Simulation summary

K2ZrPoO6 (Fm-3m, No. 225) by HSE06 => calculated VBM–CBM gap 2.29 eV
LaAg5Se4 (C2/m, No. 12) by BLYP => calculated VBM–CBM gap 0.00 eV
Ti5Pt3Ni2Ge5 (C2, No. 5), at 15 GPa by r²SCAN => calculated VBM–CBM gap 0.80 eV
ZrS2I2 (P-1, No. 2) by HSE06+D3 => calculated VBM–CBM gap 2.13 eV
CuGaS2 (I-42d, No. 122), on the lattice of CuGaSe2 by PBEsol (remark: doubtful: the gap is so narrow that the bands may be crossed or inverted) => calculated VBM–CBM gap 0.05 eV; vs expt.: unstrained CuGaS2 (I-42d): band gap 2.33 eV
CaGeP2O8 (C2/c) by HSE06 => calculated VBM–CBM gap 6.30 eV
Hf9Ni11 (I4/m, No. 87), at 6 GPa by HSE06 => calculated VBM–CBM gap 0.00 eV
Pb4SnSe2Te3 (Imm2, No. 44), +3% biaxial strain in the (010) plane by PBEsol => calculated VBM–CBM gap 0.36 eV
Sr2UCu2S5 (C2/m, No. 12), +3% uniaxial strain along [001] by PBEsol => calculated VBM–CBM gap 0.00 eV
SrZrO3 (Pnma) by r²SCAN => calculated VBM–CBM gap 4.29 eV
Ag4Zn2TiGeS8 (C2, No. 5) by AM05 => calculated VBM–CBM gap 1.40 eV
NaP3O8 (C2/m), -2% uniaxial strain along [001] by optB88-vdW => calculated VBM–CBM gap 4.90 eV
SnPt2Se6 (C2/m, No. 12) by HSEsol => calculated VBM–CBM gap 0.90 eV
Ba2SrY3Ag3Sn3 (Imm2), -1% biaxial strain in the (100) plane by PBEsol => calculated VBM–CBM gap 0.00 eV
Mg2ScAu2Ga2 (R-3m, No. 166) by HSE06 => calculated VBM–CBM gap 0.00 eV
In3S4 (Fd-3m) by TASK => calculated VBM–CBM gap 0.00 eV